hybrid DFT (HSE06) predicts that TaMn3Na3Se8 (R-3m) has a theoretical band gap of 0.00 eV.